Computed values

* α-cristobalite SiO₂(101) surface with 4.9 single silanol groups per nm², band of the O-H stretch of hydrogen-bonded OH bonded to Si (2 modes per cell) at the reacting site after the step Hf-O-H* + SiH(NMe2)3 → Hf-O-SiH(NMe2)2* + HNMe2 (earlier: HfCl4 binds at O-H and loses Cl as HCl, then H2O replaces the grafted group's Cl with OH, releasing HCl (three times)), 1.6 nm² cell: r2SCAN+rVV10 (remark: such values missed their lab check in r2SCAN+rVV10; the product may have lower forms) lower end of the band's harmonic frequency range 3190 cm⁻¹, highest harmonic frequency in the band 3211 cm⁻¹, harmonic vibrational frequency for an electric field normal to the surface 3211 cm⁻¹, harmonic frequency ω as probed by a surface-parallel IR field 3190 cm⁻¹